DFT results

Within r²SCAN+rVV10, niobium germanide (Nb3Ge2) (space group P4/mbm, no. 127) is found to have a theoretical density of 8.48 g/cm^3, an E_hull (compound itself excluded from the hull) of 42 meV per atom, a cohesive energy of the solid of 6.21 eV per atom and an electronic density of states at the Fermi level N(EF) of 0.61 per eV per atom.
Within r2SCAN meta-GGA, the (101) face of Zn8TiSi7Sb16 (space group I-4, no. 82) (remark: perhaps lowered by a distortion) is found to have a surface energy γ of 0.69 J/m^2.